At the ωB97M-V//ωB97X-D3(BJ) level, the gas-phase dissociative ionization e⁻ + BMe2(hfac) → BMe(hfac) + CH3⁺ + 2 e⁻ (hfac: hexafluoroacetylacetonato) (remark: not checked against measurements) shows a thermochemical threshold E_th(0 K) of 11.42 eV.

According to CCSD(T)//ωB97X-D3(BJ), the gas-phase dissociative electron attachment e⁻ + SnMe3(OSiH3) → SnMe3 + SiH3O⁻ (remark: not checked against measurements) has a thermochemical threshold E_th(0 K) of 1.26 eV.

According to B2GP-PLYP-D3(BJ)//ωB97X-D3(BJ), the capture of a free electron by vapor-phase ZrCl3(NiPr2) with dissociation to ZrCl3⁻ + NiPr2 (remark: not checked against measurements; a ground state's spin is unsure; spin-contaminated) has a thermochemical threshold E_th(0 K) of 2.86 eV.

At the r2SCAN-D4//ωB97X-D3(BJ) level, the gas-phase dissociative electron attachment e⁻ + Fe(acac)3 → Fe(acac)2 + acac⁻ (acac: acetylacetonato) (remark: not checked against measurements) shows a thermochemical threshold E_th(0 K) of -0.25 eV.

According to ωB97M-V//ωB97X-D3(BJ), the gas-phase dissociative ionization e⁻ + TeMe(NiPr2) → TeMe⁺ + NiPr2 + 2 e⁻ (remark: not checked against measurements) has a thermochemical threshold E_th(0 K) of 10.03 eV.

According to B2GP-PLYP-D3(BJ)//ωB97X-D3(BJ), the gas-phase dissociative ionization e⁻ + Hf(NMe2)3(O2CH) → Hf(NMe2)3⁺ + O2CH + 2 e⁻ (remark: not checked against measurements) has a thermochemical threshold E_th(0 K) of 11.33 eV.

At the ωB97M-V//ωB97X-D3(BJ) level, the gas-phase ion-pair formation e⁻ + NbO(OH)(OiPr)2 → NbO(OiPr)2⁺ + OH⁻ + e⁻ (remark: not checked against measurements) shows a thermochemical threshold E_th(0 K) of 10.29 eV.

At the r2SCAN-D4//ωB97X-D3(BJ) level, the gas-phase dissociative ionization e⁻ + CoCp(C4H6) → CoCp⁺ + 1,3-C4H6 + 2 e⁻ (ligand: butadiene) (remark: not checked against measurements) shows a thermochemical threshold E_th(0 K) of 9.87 eV.

At the CCSD(T)//ωB97X-D3(BJ) level, the gas-phase dissociative ionization e⁻ + Y(NH2)(NMe2)2 → Y(NH2)(NMe2)⁺ + NMe2 + 2 e⁻ (remark: not checked against measurements) shows a thermochemical threshold E_th(0 K) of 9.00 eV.

According to r2SCAN-D4//ωB97X-D3(BJ), the gas-phase ion-pair formation e⁻ + Fe(iPr-amd)2 → Fe(iPr-amd)⁺ + iPr-amd⁻ + e⁻ (iPr-amd: N,N'-diisopropylacetamidinato) (remark: not checked against measurements) has a thermochemical threshold E_th(0 K) of 8.01 eV.

According to CCSD(T)//ωB97X-D3(BJ), the gas-phase ion-pair formation e⁻ + FeCpH(CO) → FeCpH⁻ + CO⁺ + e⁻ (remark: not checked against measurements; some of this molecule's thresholds have a large triples correction) has a thermochemical threshold E_th(0 K) of 14.30 eV.

According to ωB97M-V//ωB97X-D3(BJ), the gas-phase dissociative electron attachment e⁻ + Co(vtms)(CO)(NO) → Co(vtms)(NO)⁻ + CO (vtms: vinyltrimethylsilane) (remark: not checked against measurements; spin-contaminated) has a thermochemical threshold E_th(0 K) of 0.29 eV.